| Compound | Space group | Functional | Remark | Net moment [μB per atom] |
|---|---|---|---|---|
| tetragonal RhTe2Th3 | P4/mmm | r2SCAN+rVV10 | the magnetic order is undecided | 0.2 |
| orthorhombic Ga11La3 | Immm | r2SCAN+rVV10 | - | 0.0 |
| hexagonal HgSnSr | P6_3mc | DFT (r2SCAN) | - | 0.0 |
| monoclinic SbSi | C2/m | r2SCAN+D4 | - | 0.0 |
| orthorhombic BeO3Zn2 | Imm2 | r2SCAN+rVV10 | - | 0.0 |
| orthorhombic CaO11Zr5 | Cmcm | DFT (r2SCAN) | - | 0.0 |
| tetragonal LaMg12 | I4/mmm | DFT (r2SCAN) | - | 0.0 |
| Cr2B | I4/mcm | DFT (r2SCAN) | - | 0.0 |
| tetragonal BeCu2GeTe4 | I-42m | r2SCAN+rVV10 | - | 0.0 |
| orthorhombic Bi2Ca3O | Cmcm | hybrid DFT (HSE06) | - | 0.0 |
| SrSn3Te4 | P4/mmm | r2SCAN+rVV10 | - | 0.0 |
| Fe5(PO4)4 | P-1 | r2SCAN+U | - | 0.0 |
| triclinic ordered GeTe0.25S0.75 | P-1 | r2SCAN+rVV10 | - | 0.0 |
| rock salt OTi | - | DFT (r2SCAN) | - | 0.0 |
| hexagonal O3ScY | P6_3cm | DFT (r2SCAN) | - | 0.0 |
| Ca5Sb2Te2 | Cmce | hybrid DFT (HSE06) | - | 0.0 |
| monoclinic HKO | P2_1/c | optB86b-vdW | - | 0.0 |
| tetragonal Al3MgNi | P4/mmm | DFT (r2SCAN) | - | 0.0 |
| triclinic AgFO | P-1 | DFT (r2SCAN) | - | 0.0 |
| Cu2SiTe3 | Cmc21 | r2SCAN+rVV10 | - | 0.0 |
| M-LiO8Ta3 | - | hybrid DFT (HSE06) | - | 0.0 |
| monoclinic AgGaSTe | Cc | hybrid DFT (HSE06) | - | 0.0 |
| triclinic O24ScV15 | P1 | r2SCAN+U | - | 0.0 |
| tetragonal As4CdIn2Si | I-42m | r2SCAN+rVV10 | - | 0.0 |